{"compound": "(112̄0) Cs₂K₂HgSb₂ surface", "space_group": "R3̄m", "system": "d_slab = 6.1 Å", "method": "LDA", "E_vac − E_CBM [eV]": 1.13}
{"compound": "Cs₂La₂Bi₂Se", "space_group": "I4/mmm", "method": "PBEsol", "remark": "doubtful: it relaxed to a cell whose proportions differ from the given one's by over 8%", "average volume per atom [Å³/atom]": 44.3}
{"compound": "UScS₃", "space_group": "Cmcm", "system": "substitutional Cd impurity at the Sc site, on 1 of 6 sublattice sites", "method": "LDA", "N(E) within ~0.4 eV of E_F [states/eV per atom]": 1.423, "spin polarization near E_F [%]": 80.28, "net spin magnetic moment per cell [μB]": 14.29, "highest spin magnetic moment among all atomic sites [μB]": 2.006}
{"compound": "(001) CrCo₂ surface", "space_group": "Cmcm", "system": "d_slab = 9.8 Å", "method": "r²SCAN", "remark": "doubtful", "N(E) within ~0.2 eV of E_F [states/eV per atom]": 0.979, "spin polarization near E_F [%]": -28.38, "highest spin magnetic moment among all atomic sites [μB]": 2.986}
{"compound": "hexagonal WN", "space_group": "P6̄m2", "system": "substitutional Se impurity at the N site, on 1 of 18 sublattice sites", "method": "r²SCAN", "substitution energy E_sub [eV]": 4.24}
{"compound": "(110) CaMgLaAg surface", "space_group": "P4mm", "system": "d_slab = 10.6 Å", "method": "HSE06", "calculated E_g [eV]": 0.00}
{"compound": "YPd₃Ga₄", "space_group": "P4/mmm", "system": "substitutional Zn impurity at the Ga site, on 1 of 16 sublattice sites", "method": "SG4", "N(E) within ~0.4 eV of E_F [states/eV per atom]": 0.481}
{"compound": "LaYNiCu", "space_group": "F-43m", "system": "(110) surface, 4.9 Å film", "method": "PBEsol", "N(E) within ~0.2 eV of E_F [states/eV per atom]": 0.880}
{"compound": "(110) Zr₂MoRh surface", "space_group": "Fm3̄m", "system": "d_slab = 6.9 Å", "method": "r²SCAN", "E_vac − E_F [eV]": 4.28}
{"compound": "(112̄0) ordered InP₀.₈As₀.₂ surface", "space_group": "R3̄m", "system": "d_slab = 7.7 Å", "method": "HISS", "calculated E_g [eV]": 0.00}
{"compound": "Ga4NAs2Sb", "space_group": "I-4", "system": "C substituting for N, 1 in 4", "method": "optPBE-vdW", "remark": "doubtful: it includes the strain energy of another functional's geometry", "substitution energy E_sub [eV]": 1.55}
{"compound": "BaGa₄Al₃", "space_group": "P4/mmm", "system": "substitutional Zn impurity at the Al site (8-fold site), on 1 of 12 sublattice sites", "method": "PBEsol", "N(E) within ~0.4 eV of E_F [states/eV per atom]": 0.286}